Simulation summary

| Crystal | System | Method | Remark | ¹⁷O C_Q [MHz] | EFG asymmetry parameter η |
|---|---|---|---|---|---|
| low-density amorphous structure of InGaZnO4 at 4.75 grams per cubic centimetre | O atom (bonded to 2 In and 1 Ga; 3.28 Å from the defect) at an O vacancy (charge +2; the missing O was bonded to 2 In and 1 Zn; nearest metals Zn at 2.4 Å, Zn at 2.8 Å, In at 2.9 Å, Ga at 3.9 Å and Zn at 4.0 Å) | r2SCAN | such values missed their lab check; a learned potential made the glass; includes a lasting rearrangement of the glass | 5.76 | 0.42 |